Simulation summary

When interstitial H near SiO₂ on the (0001) and (000-1) faces of 4H-SiC (0.3 Å into the amorphous SiO2 from interface 2, the C face, (000-1), of 4H-SiC against SiO2, bonded to 1 C + 1 Si at charge +1, bonded to 1 Si at charge -1) is calculated with r2SCAN meta-GGA (remark: one site in one model; not converged with the cell's size; its depth differs with its charge; the same calculation in HSE06 missed its lab check), the transition level above valence band of 4H-SiC (0/-1) is 1.66 eV.